First-principles data

Compound; Space group; Theory; Remark; Result
Rb2AuCl; R-3m; PBEsol; -; "hole mass (harmonic mean over directions) 2.713 m_e; shear modulus (Hill average) 6.42 GPa; Young's modulus (Hill average) 16.63 GPa; elastic constant C11 21.04 GPa; elastic constant C12 7.40 GPa"
GaLaCO; R-3m; PBEsol; -; "hole mass (harmonic mean over directions) 0.917 m_e; shear modulus (Hill average) 70.85 GPa; Young's modulus (Hill average) 180.5 GPa; elastic constant C11 224.1 GPa; elastic constant C12 80.13 GPa"
potassium beryllium arsenide (KBeAs); P-6m2; HLE16; doubtful; hole mass (harmonic mean over directions) 0.415 m_e
Al2Ga2SiO8; C2/m; r2SCAN; -; "hole mass (harmonic mean over directions) 3.509 m_e; highest zone-centre vibration of the computed cell 890.6 cm⁻¹; energy of mixing from Al4SiO8 and Ga4SiO8 in the C2/m structure -8.952 meV/atom"
ordered Cs0.25Rb0.5K0.25I; Cmmm; EV93; -; hole mass (harmonic mean over directions) 1.394 m_e
InTl3H4S4; P1; HSE06+D3(BJ); -; "hole mass (harmonic mean over directions) 1.578 m_e; highest zone-centre vibration of the computed cell 4310 cm⁻¹"
Li5H4F; C2/m; r2SCAN; -; hole mass (harmonic mean over directions) 0.861 m_e
francium lead fluoride (FrPb2F5); I4/mmm; MS0; -; hole mass (harmonic mean over directions) 0.740 m_e
strontium calcium telluride (Sr2CaTe3); P-3m1; PBEsol; -; "hole mass (harmonic mean over directions) 0.317 m_e; shear modulus (Hill average) 22.74 GPa; Young's modulus (Hill average) 56.67 GPa; elastic constant C11 65.53 GPa; elastic constant C12 19.27 GPa"
VAg3S2Se2; Cmm2; PBEsol; -; "hole mass (harmonic mean over directions) 0.636 m_e; shear modulus (Hill average) 11.18 GPa; Young's modulus (Hill average) 29.59 GPa; Poisson's ratio (Hill average) 0.324; longitudinal speed of sound in a polycrystal 3.013 km/s"
calcium silver gallium telluride (CaAgGaTe3); Cm; r2SCAN; doubtful; hole mass (harmonic mean over directions) 0.534 m_e
Pt2ZrS2Se4; C2/m; rVV10; -; hole mass (harmonic mean over directions) 0.609 m_e